Computed values

r2SCAN meta-GGA predicts that a free-standing [100] nanowire (d = 0.73 nm) of PdSi (Pnma, No. 62) (longitudinal transport at 300 K, one 16-atom Pd8Si8 unit per period) (remark: not checked against measurements; partly reconstructed from the ideal cut) has a ballistic conductance of 3.40 G₀, an area-normalized ballistic conductance of 0.622 ×10¹⁵ S/m², a ballistic conductance per unit area relative to bulk of 1.03 and a σ/σ_bulk in the constant relaxation time approximation with τ = τ_bulk of 0.461.